DFT results

the gas-phase reaction PbH4 → PbH2 + H2 by transition-state theory on ωB97M-V//PBE0-D3(BJ) (remark: not checked against measurements) → log10 of the high-pressure-limit rate constant in s⁻¹ at 200 °C -5.2, log10 of the high-pressure-limit rate constant in s⁻¹ at 300 °C -1.7, log10 of the high-pressure-limit rate constant in s⁻¹ at 400 °C 0.7
gas-phase reaction GaCl2(NHEt) → GaHCl2 + HN=CHMe by transition-state theory on ωB97M(2)//PBE0-D3(BJ) (remark: not checked against measurements) → log10 of the high-pressure-limit rate constant in s⁻¹ at 200 °C -5.8, log10 of the high-pressure-limit rate constant in s⁻¹ at 300 °C -2.5, log10 of the high-pressure-limit rate constant in s⁻¹ at 400 °C -0.2
gas-phase reaction S(OEt)2 → SH(OEt) + MeCHO by transition-state theory on r2SCAN-D4//PBE0-D3(BJ) (remark: not checked against measurements) → log10 of the high-pressure-limit rate constant in s⁻¹ at 200 °C -7.2, log10 of the high-pressure-limit rate constant in s⁻¹ at 300 °C -3.6, log10 of the high-pressure-limit rate constant in s⁻¹ at 400 °C -1.1
gas-phase reaction B(iBu)Cl2 → BHCl2 + Me2C=CH2 by transition-state theory on r2SCAN-D4//PBE0-D3(BJ) (remark: not checked against measurements) → log10 of the high-pressure-limit rate constant in s⁻¹ at 200 °C -2.0, log10 of the high-pressure-limit rate constant in s⁻¹ at 300 °C 0.6, log10 of the high-pressure-limit rate constant in s⁻¹ at 400 °C 2.4
the gas-phase reaction Si(OMe)3(OEt) → SiH(OMe)3 + MeCHO by transition-state theory on ωB97M(2)//PBE0-D3(BJ) (remark: not checked against measurements) → log10 of the high-pressure-limit rate constant in s⁻¹ at 200 °C -21.4, log10 of the high-pressure-limit rate constant in s⁻¹ at 300 °C -15.4, log10 of the high-pressure-limit rate constant in s⁻¹ at 400 °C -11.1
gas-phase reaction BiH2(NEt2) → BiH + HNEt2 by transition-state theory on PBE0-D3(BJ) (remark: not checked against measurements; the products need a change of spin) → log10 of the high-pressure-limit rate constant in s⁻¹ at 200 °C -0.7, log10 of the high-pressure-limit rate constant in s⁻¹ at 300 °C 1.8, log10 of the high-pressure-limit rate constant in s⁻¹ at 400 °C 3.5
gas-phase reaction Si(NMe2)3(O2CH) → SiH(NMe2)3 + CO2 by transition-state theory on ωB97M-V//PBE0-D3(BJ) (remark: not checked against measurements) → log10 of the high-pressure-limit rate constant in s⁻¹ at 200 °C -12.6, log10 of the high-pressure-limit rate constant in s⁻¹ at 300 °C -8.2, log10 of the high-pressure-limit rate constant in s⁻¹ at 400 °C -5.0
the gas-phase reaction SeH(vinyl) → SeH2 + C2H2 by transition-state theory on ωB97M(2)//PBE0-D3(BJ) (remark: not checked against measurements) → log10 of the high-pressure-limit rate constant in s⁻¹ at 200 °C -23.3, log10 of the high-pressure-limit rate constant in s⁻¹ at 300 °C -16.7, log10 of the high-pressure-limit rate constant in s⁻¹ at 400 °C -12.0
gas-phase reaction ZrEt(OMe)3 → ZrH(OMe)3 + C2H4 by transition-state theory on ωB97M-V//PBE0-D3(BJ) (remark: not checked against measurements) → log10 of the high-pressure-limit rate constant in s⁻¹ at 200 °C -2.8, log10 of the high-pressure-limit rate constant in s⁻¹ at 300 °C -0.1, log10 of the high-pressure-limit rate constant in s⁻¹ at 400 °C 1.8
gas-phase reaction GeMe3(OEt) → GeMe3(OH) + C2H4 by transition-state theory on CCSD(T)//PBE0-D3(BJ) (remark: not checked against measurements) → log10 of the high-pressure-limit rate constant in s⁻¹ at 200 °C -16.1, log10 of the high-pressure-limit rate constant in s⁻¹ at 300 °C -10.8, log10 of the high-pressure-limit rate constant in s⁻¹ at 400 °C -7.1
gas-phase reaction SeH(NEt2) → SeH(NHEt) + C2H4 by transition-state theory on r2SCAN-D4//PBE0-D3(BJ) (remark: not checked against measurements) → log10 of the high-pressure-limit rate constant in s⁻¹ at 200 °C -13.6, log10 of the high-pressure-limit rate constant in s⁻¹ at 300 °C -8.8, log10 of the high-pressure-limit rate constant in s⁻¹ at 400 °C -5.4
the gas-phase reaction Sn(OiPr)2 → Sn(OH)(OiPr) + propene by transition-state theory on PBE0-D3(BJ) (remark: not checked against measurements) → log10 of the high-pressure-limit rate constant in s⁻¹ at 200 °C -13.7, log10 of the high-pressure-limit rate constant in s⁻¹ at 300 °C -8.8, log10 of the high-pressure-limit rate constant in s⁻¹ at 400 °C -5.4